First-principles data

| Formula | Space group | System | Functional | Surface energy per unit area [J m-2] |
|---|---|---|---|---|
| (001) monoclinic Ba2SnTe3 surface | C2/c | 9.0 Å thin film | PBEsol | 0.33 |